First-principles data

SrSi2 (strontium silicide) (I4_1/amd) was studied in rSCAN, where its DOS within ~0.4 eV of EF equals 0.265 states/eV per atom.

Within PBEsol, TiNbO4 (titanium niobium oxide) (Cmmm) (remark: doubtful) is found to have a DOS within ~0.4 eV of EF of 0.468 states/eV per atom.

Within PBE, C substituting for N in Cu2NF (P-4m2) (12.5% C) is found to have a DOS within ~0.4 eV of EF of 0.358 states/eV per atom.

Within PBEsol, Pd substituting for Ni in TiNiSi4 (titanium nickel silicide) (R-3m) (substitution level 1/4) is found to have a DOS within ~0.4 eV of EF of 0.362 states/eV per atom.

Cr substituting for Re in Re2B (rhenium boride) (I4/mcm) (substitution level 1/16) was studied in r2SCAN, where its DOS within ~0.4 eV of EF equals 0.461 states/eV per atom.

intermetallic TiTaAl2 (Pmmm) was studied in PBEsol, where its DOS within ~0.4 eV of EF equals 0.645 states/eV per atom.

HfNbIr2O8 (C2/m) was studied in PBE, where its DOS within ~0.4 eV of EF equals 0.307 states/eV per atom.

Nb substituting for Hf in HfWCN (P3m1) (substitution level 1/9) was studied in PBE, where its DOS within ~0.4 eV of EF equals 0.369 states/eV per atom.

Within r2SCAN, Hf2ZrC3 (P2/m) is found to have a DOS within ~0.4 eV of EF of 0.124 states/eV per atom.

Within PBEsol, ZrNbN2 (zirconium niobium nitride) (P-6m2) is found to have a DOS within ~0.4 eV of EF of 0.379 states/eV per atom.

Within r2SCAN, Mo substituting for Nb in HfTaNbC3 (hafnium tantalum niobium carbide) (I4mm) (substitution level 1/5) is found to have a DOS within ~0.4 eV of EF of 0.293 states/eV per atom.

As substituting for P (next to 2 Mo and 4 Ta) in Ta2WMoP4 (tantalum tungsten molybdenum phosphide) (Cm) (doped with 25% arsenic) was studied in optB88-vdW, where its DOS within ~0.4 eV of EF equals 0.428 states/eV per atom.

NaZnH3 (sodium zinc hydride) (Pm-3m) was studied in r2SCAN, where its DOS within ~0.4 eV of EF equals 0.049 states/eV per atom.

Within r2SCAN+rVV10, a neutral Se monovacancy (next to 3 Mo) in TaMoSe2Te2 (P3m1) (calculated in a cell of 24 atoms) is found to have a DOS within ~0.4 eV of EF of 0.471 states/eV per atom.

Within r2SCAN+rVV10, a neutral Fe monovacancy (8-fold site) in intermetallic Fe3Co2Al (P4/mmm) (calculated in a cell of 24 atoms) is found to have a DOS within ~0.4 eV of EF of 0.616 states/eV per atom, a spin polarization near the Fermi level of -52.58 %, a cell spin magnetic moment of 42.09 μB and a maximum local spin moment of 2.920 μB.

Within LDA, TiVSi4 (titanium vanadium silicide) (P2_1/m) is found to have a DOS within ~0.4 eV of EF of 0.517 states/eV per atom.

Mo substituting for vanadium in SbVSe4 (P-6m2) (substitution level 1/4) was studied in PBE+D3(BJ), where its DOS within ~0.4 eV of EF equals 0.539 states/eV per atom, its spin polarization near the Fermi level equals -11.61 %, its cell spin magnetic moment equals 2.068 μB and its maximum local spin moment equals 0.682 μB.

Within LDA, a neutral B interstitial in 4H-Cu (P63/mmc) (36-atom cell) is found to have a DOS within ~0.4 eV of EF of 0.302 states/eV per atom.

Within PBE, a neutral P-on-Nb antisite defect in TaNb2P3 (tantalum niobium phosphide) (P-6m2) (calculated in a cell of 24 atoms) is found to have a DOS within ~0.4 eV of EF of 0.375 states/eV per atom.

Co substituting for Ni in C15 HfNi2 (Fd-3m) (substitution level 1/16) was studied in PBE, where its DOS within ~0.4 eV of EF equals 0.778 states/eV per atom.

Within PBEsol, Ti3CrN4 (titanium chromium nitride) (P4/mmm) is found to have a DOS within ~0.4 eV of EF of 0.438 states/eV per atom and a maximum local spin moment of 2.053 μB.

Within PBE, IrAl2 (P4/mmm) is found to have a DOS within ~0.4 eV of EF of 0.327 states/eV per atom.

Within PBEsol, MoReS3Te (P3m1) is found to have a DOS within ~0.4 eV of EF of 0.325 states/eV per atom.

Within PBE+D3(BJ), a neutral S monovacancy (next to 3 V) in WVS4 (tungsten vanadium sulfide) (P-6m2) (calculated in a cell of 24 atoms) is found to have a DOS within ~0.4 eV of EF of 0.249 states/eV per atom, a cell spin magnetic moment of 0.000 μB and a maximum local spin moment of 0.000 μB.